Calculated properties

amorphous Si3N4 surface with 4.3 NH2 nm⁻² and 4.3 NH nm⁻², reaction [CH3O3S]* + MoCl5 → Cl* + [CH3O3S]MoCl4 at a full inhibitor layer of methanesulfonic acid (bound by MeSO3H + NH2* → CH3SO3* + NH3; 3.4 per nm²), lateral cell area: 1.16 nm²
functional: HSE06-D3(BJ)//r²SCAN+rVV10
remark: not checked against measurements; its edge-sharing tetrahedra may be unusually reactive; one patch of a glass that a learned potential made; the slab has a lower form
ΔE‡ relative to the separated reactants: 1.43 eV
E_TS − E_IS, with the adsorbed state as initial state (IS): 2.32 eV
adsorbed-product state energy with respect to the isolated reactants: -0.34 eV
overall reaction energy, separated reactants to separated products: 0.69 eV

gas-phase reaction WCl3(OiPr)3 → WCl3(OiPr)2 + OiPr
functional: PBE0-D3(BJ)
length of the W-O bond to the dissociating ligand before dissociation: 1.840 Å
total WMBO to the leaving ligand: 1.04
relaxed force constant of the breaking bond: 425 N/m
net charge on the dissociating ligand in the undissociated reactant from Bader analysis: -0.42 e
electronic dissociation energy to frozen fragments: 435 kJ/mol

2H-WSe2 (P63/mmc) with 6.25% of the Se atoms replaced by As (2.0×10²¹ cm⁻³), layered crystal in bulk form, neutral dopant superlattice, r2SCAN+rVV10 cell parameters of the undoped host, SOC excluded
functional: LAK on r²SCAN+rVV10 geometries
remark: not checked against measurements
supercell magnetic moment per dopant atom: 0.27 μB
spin magnetic moment at the As site: 0.01 μB
magnetization on the sites adjacent to As: 0.14 μB

iridium thermal ALD on the Ir(211) surface by alternating Ir(acac)(CO)2 and H2 pulses, doses: 10 Pa for 2 s then 100 Pa for 10 s, with 5 s purges, acac: acetylacetonate
functional: a mean-field microkinetic model on optB88-vdW//rev-vdW-DF2 (worse than guessing on published processes)
remark: this model missed its lab check; every site acts as a step edge in the model; the precursor already loosens a ligand as it lands; the model has no sink for the precursor's carbon, so any that stays limits growth; unlimited, CVD-like growth from an endless supply of gas, with solid C favoured
net number of Ir atoms deposited per unit area per cycle at 300 °C: 6.8 atoms/nm²
net number of Ir atoms deposited per unit area per cycle at 400 °C: 32 atoms/nm²

Ca/Hf co-doped rocksalt AlN with 8.33% Ca and 8.33% Hf on the cation sites, 0 GPa, Al40Ca4Hf4N48 quasirandom supercell, single configuration
functional: PBEsol
remark: the same calculation in r2SCAN+rVV10 missed its lab check
relative energy with respect to the wurtzite phase: 181.6 meV per formula unit

clean Mo(110), reaction MoCl5 → MoCl4* + Cl* at a full inhibitor layer of diethyl disulfide (bound by Et2S2 → 2 C2H5S*; 2.6 per nm²), 1.54 nm² supercell, gas pressure 10 Pa
functional: transition-state theory on optB88-vdW//r²SCAN+rVV10
remark: not checked against measurements; an upper limit; the inhibitors move aside, over an unknown barrier; with estimated vibrations
log10 of the reaction probability at 400 °C: 0.0

aqueous-phase conversion of [Ge(C2H4NO2)(OH)4]⁻ to [Ge(C2H4NO2)(OH)5]²⁻ that consumes H2O and liberates H⁺, ligand, in any protonation state: glycinate
functional: ωB97M-V/SMD//B3LYP-D4 with 12 explicit outer waters
remark: this method missed its lab check; the method's mean absolute error on like measurements is 1.6 log units
−log K_a at 25 °C: 14.8
Δ_rG⦵(25 °C): 84.2 kJ/mol

the reaction cyclo[CH2CH2CH2CH2CH2CH]* → cyclo[CH2CH2CH2CH2CHCH]* + H* on Al-terminated RuAl(100)
functional: harmonic transition-state theory on optB88-vdW//rev-vdW-DF2
remark: the same calculation in rev-vdW-DF2 missed its lab check on barriers
log10 of the forward rate constant in s⁻¹ at 200 °C: 2.1
log10 of the forward rate constant in s⁻¹ at 300 °C: 4.1
log10 of the forward rate constant in s⁻¹ at 400 °C: 5.5
log₁₀(k_−1/s⁻¹), reverse step, per site with θ = 1 for each reacting adsorbate, T = 300 °C: 6.9

the reaction RuO(CH2CHCHCH2)* → Ru(CH2CHCHCH2)* + O* on Ru(10-15)
functional: RPBE//rev-vdW-DF2
remark: a bond is so stretched that an adsorbate may be little more than its pieces
energy barrier for the surface reaction from the adsorbed initial state: 0.38 eV

a-HfO2 (6.7 OH/nm²), reaction O-H* + HfCp(NMe2)3 → O-Hf(C5H5)(NMe2)2* + HNMe2 (HfCp(NMe2)3 = (cyclopentadienyl)tris(dimethylamido)hafnium) at a full inhibitor layer of methanesulfonic acid (bound by MeSO3H + OH* → CH3SO3* + H2O; 4.2 per nm²), 1.19 nm² supercell, gas pressure 10 Pa
functional: transition-state theory on rev-vdW-DF2//r²SCAN+rVV10
remark: not checked against measurements; a higher saddle may lie on the way; a product has no bond to the surface, and might desorb; a surface atom is drawn up, over an unknown barrier; an unconfirmed saddle; one patch of a glass that a learned potential made; with estimated vibrations
common logarithm of the net per-site reaction rate in s⁻¹ at 150 °C, competition from other reactions ignored: -35.1
common logarithm of the net per-site reaction rate in s⁻¹ at 250 °C, competition from other reactions ignored: -29.8
common logarithm of the net per-site reaction rate in s⁻¹ at 350 °C, competition from other reactions ignored: -26.1

N vacancy in the near-interface region of Si3N4 on polar-face Al0.25Ga0.75N, a-Si3N4/Al0.25Ga0.75N(000-1) N-face, interface 2, 2.3 Å into the a-Si3N4, site bonded to 3 Si, E_F = E_VBM(Al0.25Ga0.75N), N2 molecule reference
functional: r2SCAN
remark: one site in one model; includes a wider rearrangement of the stack; not converged with the cell's size; not checked against measurements
formation energy of the defect with charge q = +3: -4.52 eV

dissociation of adsorbed SiH3SiH2SiH2 to adsorbed SiH2SiH2 and SiH3 on PtSi(011)
functional: non-spin-polarized r²SCAN+rVV10//rev-vdW-DF2
remark: the same calculation in rev-vdW-DF2 missed its lab check; these minima needn't be the lowest
forward energy barrier measured from the nearest reactant-side minimum along the reaction path: 0.467 eV
intrinsic reverse barrier from the local minimum adjoining the transition state on the product side: 1.271 eV